Simulation summary

a single C adatom on Ir(111) by r2SCAN+rVV10 => minimum adatom–Ir distance in the ground-state adsorption geometry 1.93 Å, Δz from the clean surface's topmost atom, at the most stable binding site 1.07 Å, Bader charge in the ground-state adsorption site -0.48 e, magnitude of the Hirshfeld atomic spin population N↑ − N↓ of the adatom at the minimum-energy site 0.00 μB, hcp−fcc hollow-site energy difference -0.256 eV